Simulation summary

Calculations on TaNb3S4Se4 (space group P3m1) (+3.6% biaxial strain in (0001), no Poisson relaxation) with PBE+D3(BJ) yield an energy relative to the unstrained cell of 33.14 meV/atom and a mean in-plane stress, positive in tension of 6.995 GPa. With rev-vdW-DF2, we obtain for VPbS2 (space group P63/mmc) ((11-20) biaxial strain, ε = -1%) an energy relative to the unstrained cell of 2.353 meV/atom and a mean in-plane stress, positive in tension of -1.915 GPa. Calculations on GeSSe (space group Cc) (uniaxial [001] strain of -1%) with DFT-PBE yield an energy relative to the unstrained cell of 0.406 meV/atom and a uniaxial stress, positive in tension of -0.357 GPa. Calculations on AlMoCo6 (space group P-6m2) (-1.6% biaxial strain in the (11-20) plane) with DFT-PBE (remark: doubtful) yield an energy relative to the unstrained cell of 6.839 meV/atom. With MACE-MPA-0 (machine-learned potential), we obtain for Sc5N4P (space group R-3m) (+4.5% biaxial strain in (11-20), no Poisson relaxation) an energy relative to the unstrained cell of 56.12 meV/atom and a mean in-plane stress, positive in tension of 14.14 GPa. Calculations on AgCuBr2 (space group R3m) (uniaxial [0001] strain of +1.5%) with GFN1-xTB (tight binding) yield an energy relative to the unstrained cell of 0.678 meV/atom and a uniaxial stress, positive in tension of 0.536 GPa. Calculations on Ti3VC2N2 (space group Cm) ((001) biaxial strain, ε = -1.2%) with GFN1-xTB (tight binding) yield an energy relative to the unstrained cell of 3.350 meV/atom and a mean in-plane stress, positive in tension of -5.572 GPa. Calculations on Nb3W3C2N4 (space group Cm) (+2.25% biaxial strain in the (001) plane, other dimensions held) with DFT-r2SCAN (remark: doubtful) yield an energy relative to the unstrained cell of 26.60 meV/atom. Calculations on YGa2 (space group P6/mmm) (uniaxial [0001] strain of -3%) with MACE-MPA-0 (machine-learned potential) yield an energy relative to the unstrained cell of 2.947 meV/atom and a uniaxial stress, positive in tension of -1.334 GPa. With MACE-MPA-0 (machine-learned potential), we obtain for WB4 (space group Immm) ((001) biaxial strain, ε = -0.75%) an energy relative to the unstrained cell of 1.208 meV/atom and a mean in-plane stress, positive in tension of -3.013 GPa. With DFT-PBE, we obtain for C54 TiSi2 (+3% uniaxial deformation along [001], cell otherwise fixed) (remark: doubtful) an energy relative to the unstrained cell of 14.73 meV/atom. Calculations on Ga3AlP2As2 (space group Amm2) (uniaxial [010] strain of +2.4%) with PBEsol+D3(BJ) (remark: doubtful: it includes the strain energy of another functional's geometry) yield an energy relative to the unstrained cell of 10.51 meV/atom. Calculations on MgZn3O4 (space group Amm2) (-2.4% uniaxial strain along [010]) with DFT-PBEsol yield an energy relative to the unstrained cell of 2.593 meV/atom and a uniaxial stress, positive in tension of -2.841 GPa. With PET-OMat-S (machine-learned potential), we obtain for Sn3GeTe3Se (space group R3m) (-2% biaxial strain in the (0001) plane) an energy relative to the unstrained cell of 2.912 meV/atom and a mean in-plane stress, positive in tension of -0.764 GPa. Calculations on SnSSe (space group P3m1) (+2.4% biaxial strain in (0001), no Poisson relaxation) with CHGNet 0.3.0+D3(BJ) (machine-learned potential) yield an energy relative to the unstrained cell of 6.931 meV/atom and a mean in-plane stress, positive in tension of 1.817 GPa. With GFN1-xTB (tight binding), we obtain for hexagonal BN (uniaxial [11-20] strain of -2.4%) an energy relative to the unstrained cell of 13.32 meV/atom and a uniaxial stress, positive in tension of -19.55 GPa. Calculations on MgZn5O6 (space group Cm) ((001) biaxial strain, ε = -3.6%) with SevenNet-0 (machine-learned potential) yield an energy relative to the unstrained cell of 22.10 meV/atom and a mean in-plane stress, positive in tension of -8.154 GPa. With PBEsol+D3(BJ), we obtain for quartz (SiO2) (space group P3221) ((0001) biaxial strain, ε = -3%) an energy relative to the unstrained cell of 7.041 meV/atom and a mean in-plane stress, positive in tension of -2.920 GPa. Calculations on AlBSb2 (space group R3m) (+2.25% biaxial strain in (0001), no Poisson relaxation) with PET-MAD-S 1.6 (machine-learned potential) yield an energy relative to the unstrained cell of 10.46 meV/atom and a mean in-plane stress, positive in tension of 3.001 GPa. With DFT-PBEsol, we obtain for Fe3Co2Ni (space group P-3m1) ((0001) biaxial strain, ε = +2.25%) (remark: doubtful) an energy relative to the unstrained cell of 13.67 meV/atom. Calculations on cinnabar-type HgSe (space group P3121) (+4.5% biaxial strain in (10-10), no Poisson relaxation) with DFT-PBEsol yield an energy relative to the unstrained cell of 18.07 meV/atom and a mean in-plane stress, positive in tension of 2.043 GPa. Calculations on ZrNbCN (space group P4mm) ((001) biaxial strain, ε = +3%) with PET-OMAD-S (machine-learned potential) yield an energy relative to the unstrained cell of 35.41 meV/atom and a mean in-plane stress, positive in tension of 15.34 GPa. With CHGNet 0.3.0 (machine-learned potential), we obtain for CdZnHg2Te4 (space group P-42m) (+3% uniaxial deformation along [001], cell otherwise fixed) an energy relative to the unstrained cell of 2.593 meV/atom and a uniaxial stress, positive in tension of 0.746 GPa. With SevenNet-l3i5+D3(BJ) (machine-learned potential), we obtain for SnPtS2Se2 (space group P3m1) (sheared by +3.38% between the [11-20] and [0001] axes) an energy relative to the unstrained cell of 1.612 meV/atom and a shear stress of 0.730 GPa. With MACE-MPA-0 (machine-learned potential), we obtain for Ni3GeSi2 (space group Pmm2) ((001) biaxial strain, ε = +2%) an energy relative to the unstrained cell of 7.715 meV/atom and a mean in-plane stress, positive in tension of 4.964 GPa. With MACE-MPA-0 (machine-learned potential), we obtain for GeSi5N8 (space group Pm) ((001) biaxial strain, ε = +3%) an energy relative to the unstrained cell of 24.82 meV/atom and a mean in-plane stress, positive in tension of 11.56 GPa. With PET-MAD-S 1.6 (machine-learned potential), we obtain for TiCrAlC (space group P-3m1) ((0001) biaxial strain, ε = -1%) an energy relative to the unstrained cell of 1.917 meV/atom and a mean in-plane stress, positive in tension of -2.579 GPa. With MACE-MPA-0 (machine-learned potential), we obtain for VMnP (space group P4/nmm) (+2% biaxial strain in the (110) plane) an energy relative to the unstrained cell of 12.49 meV/atom and a mean in-plane stress, positive in tension of 8.095 GPa. With PET-MAD-S 1.6 (machine-learned potential), we obtain for AlSb (uniaxial [111] strain of -2%) an energy relative to the unstrained cell of 2.782 meV/atom and a uniaxial stress, positive in tension of -1.604 GPa. With DFT-PBEsol, we obtain for ReMn5Pt2 (space group Amm2) (-2.4% uniaxial strain along [001], other dimensions held) (remark: doubtful) an energy relative to the unstrained cell of 12.07 meV/atom. Calculations on InGa3Al2N6 (space group Cm) (+2% biaxial strain in (001), no Poisson relaxation) with DFT-PBEsol yield an energy relative to the unstrained cell of 12.24 meV/atom and a mean in-plane stress, positive in tension of 8.221 GPa. Calculations on Hf4Zr3Sn (space group Pmm2) (-1.5% uniaxial deformation along [010], cell otherwise fixed) with MACE-MPA-0 (machine-learned potential) yield an energy relative to the unstrained cell of 2.877 meV/atom and a uniaxial stress, positive in tension of -2.813 GPa.